DFT results

Q: What does PET-OMat-S (machine-learned potential) give for fluorite cadmium difluoride (+2.25% biaxial strain in the (001) plane, other dimensions held)?
A: The strain energy per atom is 8.979 meV/atom and the direction-averaged in-plane stress σip (positive for tension) is 4.492 GPa.

Task: estimate the r2SCAN+rVV10 result for orthorhombic silicon(IV) sulfide (+3.6% uniaxial strain along [100], other dimensions held).
Answer: strain energy per atom 1.066 meV/atom and stress along the uniaxial loading direction (positive for tension) 0.438 GPa

Q: What does PBEsol give for ordered In₀.₅Ga₀.₅N [P4̄m2] (+2% biaxial strain in the (110) plane, other dimensions held)?
A: The strain energy per atom is 10.80 meV/atom and the direction-averaged in-plane stress σip (positive for tension) is 6.331 GPa.

Q: What does PBE give for lonsdaleite elemental silicon (+0.5% uniaxial strain along [11-20])?
A: The strain energy per atom is 0.257 meV/atom and the stress along the uniaxial loading direction (positive for tension) is 0.814 GPa.

Q: What does revPBE+D3(BJ) give for rutile tin(IV) oxide (+3% biaxial strain in the (001) plane, other dimensions held)?
A: The strain energy per atom is 21.27 meV/atom and the direction-averaged in-plane stress σip (positive for tension) is 8.125 GPa.

Q: What does MS2 give for GaBAs2 [P-4m2] (+2% biaxial strain in the (001) plane, other dimensions held)?
A: The strain energy per atom is 11.29 meV/atom and the direction-averaged in-plane stress σip (positive for tension) is 4.946 GPa.

Q: What does PBEsol give for antifluorite disodium selenide [Fm3̄m] (-0.5% biaxial strain in the (111) plane)?
A: The strain energy per atom is 0.280 meV/atom and the direction-averaged in-plane stress σip (positive for tension) is -0.260 GPa.

Q: What does MACE-MPA-0 (machine-learned potential) give for AlB₂N₂P [P3m1] (-3% biaxial strain in the (0001) plane, other dimensions held)?
A: The strain energy per atom is 26.26 meV/atom and the direction-averaged in-plane stress σip (positive for tension) is -15.39 GPa.

Q: What does non-SCC DFTB (tight binding) give for stishovite (SiO2) [P42/mnm] (+2% uniaxial strain along [110], other dimensions held)?
A: The strain energy per atom is 6.217 meV/atom and the stress along the uniaxial loading direction (positive for tension) is 12.88 GPa.

Q: What does Tersoff (force field) give for SiC (carborundum) [P3m1] (+2% uniaxial strain along [1-100])?
A: The strain energy per atom is 5.667 meV/atom and the stress along the uniaxial loading direction (positive for tension) is 8.583 GPa.

Task: estimate the PBEsol result for zinc-blende gallium(III) antimonide [F4̄3m] (+1.5% biaxial strain in the (110) plane, other dimensions held).
Answer: strain energy per atom 4.148 meV/atom and direction-averaged in-plane stress σip (positive for tension) 1.745 GPa

Task: estimate the PET-OMAD-S (machine-learned potential) result for WC-type niobium(III) nitride [P6̄m2] (-2% biaxial strain in the (11-20) plane).
Answer: strain energy per atom 17.47 meV/atom and direction-averaged in-plane stress σip (positive for tension) -13.28 GPa

Q: What does PET-OMat-S (machine-learned potential) give for zinc-blende aluminium arsenide (-2.4% biaxial strain in the (110) plane, other dimensions held)?
A: The strain energy per atom is 14.45 meV/atom and the direction-averaged in-plane stress σip (positive for tension) is -4.303 GPa.

Q: What does RPBE give for cubic aluminum monophosphide (+2% uniaxial strain along [111], other dimensions held)?
A: The strain energy per atom is 4.186 meV/atom and the stress along the uniaxial loading direction (positive for tension) is 3.141 GPa.

Q: What does PBEsol give for rock-salt BaS [Fm-3m] (+2.4% biaxial strain in the (001) plane) (remark: doubtful)?
A: The strain energy per atom is 11.40 meV/atom.

Task: estimate the r2SCAN result for Ge3Si [P3m1] (-4.5% biaxial strain in the (0001) plane, other dimensions held).
Answer: strain energy per atom 66.59 meV/atom and direction-averaged in-plane stress σip (positive for tension) -11.69 GPa